First-principles data

HSE06 run on Si(001) with an overlayer of SiO₂ (model 2), Si atom (bonded to 1 O at 1.64 Å and 3 Si at 2.44 to 2.48 Å; 1.4 Å from the defect's centre; 1.3 Å into the Si from the interface) at an O vacancy (charge 0; 0.9 Å into the Si from the interface) in a stack (remark: one small model of the interface) finished: IAO partial charge on Si in the ground state = 0.57 e